NaLaCd4P4 (sodium lanthanum cadmium phosphide) [P2/m, no. 10], (100) slab, d_slab = 21.0 Å; LDA; electron affinity: 3.8 eV
WMo2S6 [Cm], neutral Mo vacancy (site 2 of 2), 27-atom cell; vdW-DF-cx (remark: doubtful: the moment doesn't fit the electron count, so bands are partly filled on this k-mesh); net spin moment of the cell: 0.539 μB; largest spin moment on one atom: 0.080 μB
Bi, (11-20) surface slab, ca. 12 Å thick; PBE (remark: doubtful); density of states within about 0.2 eV of the Fermi level: 0.118 states/eV per atom
Be5CdO6 (beryllium cadmium oxide) [Cm, no. 8], neutral Be monovacancy (site 3 of 5), 36-atom simulation cell, with respect to the elemental phases; LDA; defect formation energy: 8.4 eV
ScRuP [P-62m], neutral Sc vacancy, 27-atom cell, from the pure elements; PBEsol; defect formation energy: 3.9 eV
Al4P3Sb [Amm2], neutral Sb-on-Al antisite (next to 2 P and 2 Sb), 32-atom cell, from the pure elements; revPBE+D3(BJ) (remark: doubtful: it includes the strain energy of another functional's geometry); defect formation energy: 2.5 eV
Si5C2Ge3 [Imm2], (100) surface, 7.0 Å film; LDA (remark: doubtful: it includes the strain energy of another functional's geometry); surface energy: 1.3 J/m²
Sn3SSe5 [R3, no. 146], free-standing 2D crystal, 2-layer stack; PBE+D3(BJ); mean electron mass: 0.32 electron masses